Compound & Case & Functional & Remark & Internuclear distance r between the attacked aluminum and the leaving nitrogen [Å] & Al···N separation of the attacked centre and the guest molecule's N [Å] & Distance between the N of the molecule and the transferred H [Å] & N(leaving)–H(transferred) distance [Å] \\
\hline
amorphous Al3O3N & reaction Al-N + NH3 → Al-NH2 + H-N of one molecule with one Al-N bond, at one 1.92 Å bond picked as typical, with the attacked Al bonded to 2 O and 2 N, and the leaving N to 4 Al at angles of 100°, 101° and 113° to the bond, in the product & r²SCAN+rVV10 & a learned potential made the glass; other bonds change too & 3.14 & 1.88 & 3.85 & 1.04 \\